## ordered Cd₀.₅Hg₀.₅Te (110) (space group Pmc2₁), 11.9 Å film
DFT-r2SCAN results
average distance from each atom to its closest neighbor: 2.792 angstrom
slab thickness between the outermost nuclei: 9.911 angstrom
shortest interatomic distance: 2.718 angstrom

## ordered Ge₀.₅Si₀.₅O₂ (110) (space group C222₁), 5.0 Å film
DFT-PBEsol results
average distance from each atom to its closest neighbor: 1.672 angstrom
slab thickness between the outermost nuclei: 2.372 angstrom
shortest interatomic distance: 1.637 angstrom

## cubic ZrN (001), 4.6 Å film
DFT-PBEsol results
average distance from each atom to its closest neighbor: 2.220 angstrom
slab thickness between the outermost nuclei: 2.321 angstrom
shortest interatomic distance: 2.220 angstrom

## ordered MoTe₁.₅S₀.₅ (space group Cm), two-dimensional (2D) nanosheet, 1 layer
rev-vdW-DF2 results
average distance from each atom to its closest neighbor: 2.569 angstrom
out-of-plane distance between the outermost atoms: 3.769 angstrom
lattice constant a: 3.435 angstrom
b lattice parameter: 5.930 angstrom

## Al₃P₂As (100) (space group Imm2), 11.8 Å film
DFT-PBE results
average distance from each atom to its closest neighbor: 2.376 angstrom
slab thickness between the outermost nuclei: 10.47 angstrom
shortest interatomic distance: 2.332 angstrom

## TaWMo (100) (space group I4mm), 4.8 Å film
DFT-PBEsol results
average distance from each atom to its closest neighbor: 2.580 angstrom
slab thickness between the outermost nuclei: 3.084 angstrom
shortest interatomic distance: 2.352 angstrom

## Na₂ZnSnO₄ (010) (space group C2/m), 7.9 Å film
DFT-PBEsol results
average distance from each atom to its closest neighbor: 2.084 angstrom
slab thickness between the outermost nuclei: 6.693 angstrom
shortest interatomic distance: 1.925 angstrom

## Ni, (0001)-oriented film, about 10 Å thick, with Cu for the outermost Ni
DFT-PBEsol results
average distance from each atom to its closest neighbor: 2.447 angstrom
out-of-plane distance between the outermost atoms: 8.106 angstrom
distance from a substituent to the closest unsubstituted atom of the slab: 2.492 angstrom

## Al3PAs2 (space group P3m1), (11-20) surface, 7.9 Å film
DFT-PBEsol results
average distance from each atom to its closest neighbor: 2.391 angstrom
slab thickness between the outermost nuclei: 6.560 angstrom
shortest interatomic distance: 2.328 angstrom

## RuCu (10-10) (space group R-3m), 6.0 Å film
DFT-PBEsol results
average distance from each atom to its closest neighbor: 2.517 angstrom
slab thickness between the outermost nuclei: 4.949 angstrom
shortest interatomic distance: 2.469 angstrom

## MoSSe (space group P-3m1), two-dimensional (2D) nanosheet, 1 layer
r2SCAN+D3(BJ) results
average distance from each atom to its closest neighbor: 2.447 angstrom
out-of-plane distance between the outermost atoms: 3.215 angstrom
lattice constant a: 3.237 angstrom

## Cd₂ZnTe₃ (100) (space group I-4m2), 6.9 Å film
DFT-PBE results
average distance from each atom to its closest neighbor: 2.740 angstrom
slab thickness between the outermost nuclei: 5.051 angstrom
shortest interatomic distance: 2.636 angstrom

## SrSO₃ (010) (space group P2₁/m), 13.1 Å film
DFT-PBEsol results
average distance from each atom to its closest neighbor: 1.739 angstrom
slab thickness between the outermost nuclei: 12.71 angstrom
shortest interatomic distance: 1.516 angstrom

## ordered AlP₀.₈As₀.₂ (100) (space group I-4), 8.7 Å film
DFT-PBEsol results
average distance from each atom to its closest neighbor: 2.355 angstrom
slab thickness between the outermost nuclei: 7.969 angstrom
shortest interatomic distance: 2.304 angstrom

## NiCuAl, (110)-oriented film, about 12 Å thick, with In for the outermost Al
DFT-PBEsol results
average distance from each atom to its closest neighbor: 2.430 angstrom
out-of-plane distance between the outermost atoms: 11.31 angstrom
distance from a substituent to the closest unsubstituted atom of the slab: 2.543 angstrom

## IrRh₂Al₃ (001) (space group C2/m), 19.0 Å film
DFT-PBEsol results
average distance from each atom to its closest neighbor: 2.537 angstrom
slab thickness between the outermost nuclei: 17.07 angstrom
shortest interatomic distance: 2.472 angstrom

## TiSi2-type TiGe₂ (100), 6.2 Å film
DFT-PBEsol results
average distance from each atom to its closest neighbor: 2.542 angstrom
slab thickness between the outermost nuclei: 5.047 angstrom
shortest interatomic distance: 2.506 angstrom

## FeTeS (space group Pmn21), (010) surface, 14.6 Å film
DFT-PBE results
remark: doubtful
average distance from each atom to its closest neighbor: 2.300 angstrom
slab thickness between the outermost nuclei: 15.71 angstrom
shortest interatomic distance: 2.124 angstrom

## NiFe (100) (space group P4/nmm), 5.0 Å film
DFT-PBE results
average distance from each atom to its closest neighbor: 2.419 angstrom
slab thickness between the outermost nuclei: 3.584 angstrom
shortest interatomic distance: 2.407 angstrom

## Ti₂ZnSi (110) (space group Pmmm), 6.7 Å film
DFT-PBEsol results
average distance from each atom to its closest neighbor: 2.673 angstrom
slab thickness between the outermost nuclei: 4.681 angstrom
shortest interatomic distance: 2.628 angstrom

## Fe (001) (space group Fm-3m), 3.4 Å film
DFT-PBEsol results
average distance from each atom to its closest neighbor: 2.406 angstrom
slab thickness between the outermost nuclei: 1.871 angstrom
shortest interatomic distance: 2.406 angstrom

## Ce₂NAs (11-20) (space group R-3m), 3.8 Å film
DFT-PBEsol results
average distance from each atom to its closest neighbor: 2.374 angstrom
slab thickness between the outermost nuclei: 2.547 angstrom
shortest interatomic distance: 2.212 angstrom

## CsC₈ (10-10) (space group P6/mmm), 12.9 Å film
DFT-PBEsol results
average distance from each atom to its closest neighbor: 1.624 angstrom
slab thickness between the outermost nuclei: 13.61 angstrom
shortest interatomic distance: 1.427 angstrom

## HfNi₂Si₂ (100) (space group I4/mmm), 3.8 Å film
DFT-PBE results
average distance from each atom to its closest neighbor: 2.334 angstrom
slab thickness between the outermost nuclei: 2.386 angstrom
shortest interatomic distance: 2.241 angstrom

## rock-salt NbC (001), 8.9 Å film
DFT-PBEsol results
average distance from each atom to its closest neighbor: 2.128 angstrom
slab thickness between the outermost nuclei: 6.736 angstrom
shortest interatomic distance: 2.035 angstrom

## Pb4S2SeTe (space group C2/m), (100) surface, 14.1 Å film
DFT-r2SCAN results
average distance from each atom to its closest neighbor: 2.823 angstrom
slab thickness between the outermost nuclei: 14.04 angstrom
shortest interatomic distance: 2.623 angstrom

## Bi₂Pd (100) (space group I4/mmm), 6.7 Å film
DFT-PBE results
average distance from each atom to its closest neighbor: 2.831 angstrom
slab thickness between the outermost nuclei: 5.080 angstrom
shortest interatomic distance: 2.787 angstrom

## PdSeS (100) (space group Pca2₁), 8.7 Å film
DFT-PBEsol results
average distance from each atom to its closest neighbor: 2.271 angstrom
slab thickness between the outermost nuclei: 7.454 angstrom
shortest interatomic distance: 2.203 angstrom

## GeBiSbSe4 (space group R3m), sheet, 2 layers
rev-vdW-DF2 results
average distance from each atom to its closest neighbor: 2.811 angstrom
out-of-plane distance between the outermost atoms: 23.71 angstrom
average spacing between adjacent layers: 13.17 angstrom

## IrPd₂NiSi₂ (11-20) (space group P3m1), 4.0 Å film
DFT-PBEsol results
average distance from each atom to its closest neighbor: 2.320 angstrom
slab thickness between the outermost nuclei: 2.733 angstrom
shortest interatomic distance: 2.263 angstrom

## HfZrSnSe₆ (space group P312), two-dimensional (2D) nanosheet, 1 layer
PBE+D3(BJ) results
average distance from each atom to its closest neighbor: 2.691 angstrom
out-of-plane distance between the outermost atoms: 3.198 angstrom
lattice constant a: 6.550 angstrom

## SnPtSe₄ (space group C2/m), two-dimensional (2D) nanosheet, 2 layers
PBE+D3(BJ) results
average distance from each atom to its closest neighbor: 2.560 angstrom
out-of-plane distance between the outermost atoms: 8.539 angstrom
average spacing between adjacent layers: 5.501 angstrom